Simulation summary

Calculations on Y3Hf5N8 (space group R-3m) with DFT-r2SCAN yield a crystallographic density D_x of 10.54 g/cm³, a decomposition energy ΔE_d (compound minus competing phases) of 26 meV atom⁻¹, an atomization energy per atom of 7.13 eV/atom and a DOS at E_F of 0.21 per eV per atom.

With the study of a molecule's splitting in DFT (r2SCAN, on a path from the gas that only a learned potential relaxed), we obtain for the (112̄3) Ti₃N₂ surface (space group R3̄c) (remark: on (11−23)) a H₂ dissociation barrier starting from the gas-phase molecule at the r2SCAN level of 0 eV.

Calculations on the (010) ScTi₂N₃ surface (space group Immm) with DFT-r2SCAN yield a DFT-r2SCAN adsorption energy of atomic hydrogen of 0.22 eV, an adsorption energy of OH calculated with the r²SCAN functional of -1.226 eV and a difference in adsorption energy (H minus OH) at the r2SCAN level of 1.44 eV.

Calculations on a neutral vacancy on the vanadium sublattice in GdVO₄ (space group I4₁/amd) with r2SCAN+U yield a change in net magnetic moment per vacancy of 1 μB.

With r2SCAN+rVV10, we obtain for SrZr4Se8 (space group R-3m) an equilibrium crystal shape (ECS) elongation of 1, a flatness of the equilibrium crystal habit of 1.34, a relative area of the most exposed facet family in the Wulff construction of 38 %, a weighted surface energy of the Wulff shape of 0.54 J m-2, a 5 nm particle formation energy of -1.576 eV/atom and a sphericity of the Wulff shape of 0.91.

With DFT-r2SCAN, we obtain for Y₃Si₂ (space group P4/mbm) a modulus of rigidity (G) of 57 GPa and an E-modulus of 138 GPa.

With r2SCAN+rVV10, we obtain for V₂Ru (space group I4/mmm) a net magnetization of 0.00 μB per atom.

Calculations on Ni2SbTe (space group P-6m2) with DFT (LDA) yield a modulus of rigidity (G) of 52 GPa and an E-modulus of 139 GPa.